DFT results

Within scalar-relativistic r2SCAN, a pair of neutral Ir and Pb atoms in vacuum (lowest electronic state found, positive when Pb carries the partial positive charge) is found to have a dipole moment at a separation of 1 Å of 1.05 D, a dipole moment at a separation of 1.1 Å of 0.34 D, a dipole moment at a separation of 1.2 Å of 0.42 D, a dipole moment at a separation of 1.3 Å of 0.72 D, a dipole moment at a separation of 1.4 Å of 0.98 D and a dipole moment at a separation of 1.5 Å of 1.10 D.
The point defect Cl_{N} in alpha-gallium mononitride (μ_i = μ_i(pure element) for every species) was studied in r2SCAN with HSE06 band edges (remark: not converged with the cell's size; not checked against measurements), where its formation energy for E_F in the middle of the band gap equals 1.36 eV and its thermodynamically stable charge state at E_F = E_VBM + E_g/2 equals 2 e.
The H_{i}–V_{Si} center in alpha-quartz silicon(IV) oxide in P3221 (charge -2, spin 1/2, about C1 symmetry, nucleus: Si with 4 O at 1.60 to 1.68 Å, 3.86 Å from the atom with the most spin) was studied in r2SCAN on HSE06 geometries, where its Voronoi spin population of the atom equals 0.002 electrons.
Within r2SCAN-D4//ωB97X-D3(BJ), the gas-phase reaction Hf(CH3O)(MeCp)2(CH3) + cyclo[NHSiH2NHSiH2] → Hf(NHSiH2NHSiH2OCH3)(MeCp)2(CH3) (second reactant: a molecular model of a silazane ring of two Si; surface modeled: silicon nitride) (remark: not checked against measurements; a structure keeps a stray imaginary mode) is found to have a ΔH_TS (298 K, singlet, step 1 of 2, vs. separated reactants) of -4.9 kJ mol⁻¹.
An O atom (bonded to 1 Ga and 2 Zn; to 2 Ga and 2 Zn without the defect; 1.71 Å from the defect) at an O vacancy (charge 0; the missing O was bonded to 1 Ga and 2 Zn; nearest metals Ga at 1.6 Å, Zn at 1.7 Å, Zn at 2.1 Å, Zn at 2.9 Å and Ga at 3.0 Å) in a-InGaZnO4 at a low density of 5.24 g/cm³ was studied in LAK on r2SCAN geometries (remark: such values missed their lab check; a learned potential made the glass; includes a lasting rearrangement of the glass; the sign means little, as η is near 1), where its electric quadrupole coupling constant C_Q of the O-17 nucleus equals -4.01 MHz.
the P21/c monoclinic phase of HfO2 with Sr dopants at 3.12% of cation sites and charge-neutralizing O vacancies at 1.56% of sites (lattice-matched to the polar phase's (111) plane under +1% biaxial strain, own minimum-energy orientation, cation disorder from a single Hf31SrO63 SQS) was studied in LDA (remark: not checked against measurements), where its smallest of the three pseudocubic lattice parameters equals 4.876 angstrom, its intermediate edge length of the pseudocubic cell equals 5.034 angstrom and its longest edge of the pseudocubic cell equals 5.247 angstrom.
the aqueous conversion of [Ta(C6H4O2)2(OH)(H2O)2] (pentagonal bipyramidal, singlet, ligand bound by 4 phenolic O) to [Ta(C6H4O2)(C6H5O2)(OH)2(H2O)2] (pentagonal bipyramidal, singlet, ligand bound by 3 phenolic O, protonated at phenolic O) (balanced by liquid water; ligand, in any protonation state: catecholate) was studied in PBE0-D3(BJ)/SMD//B3LYP-D4 with no outer waters (remark: not checked against measurements), where its standard-state Gibbs free energy change (25 °C) equals 16.8 kJ mol⁻¹.
Na on B's site in free-standing monolayer h-BN was studied in r2SCAN+rVV10+SOC (remark: such values missed their lab check), where its (1+/0) defect level above the top of the valence band equals -0.49 eV, its position of the +1/0 defect transition level relative to E_vac equals -6.53 eV, its (0/1-) defect level above the top of the valence band equals 2.82 eV, its position of the 0/-1 defect transition level relative to E_vac equals -3.22 eV, its (1-/2-) defect level above the top of the valence band equals 5.08 eV and its position of the -1/-2 defect transition level relative to E_vac equals -0.96 eV.